{"compound": "Fe₁₇Th₂H₃", "space_group": "R3̄m", "method": "r2SCAN meta-GGA", "1s orbital population per H atom (occupied states)": 1.2, "barycentre of the filled part of the H 1s band referenced to the Fermi energy [eV]": -6.66}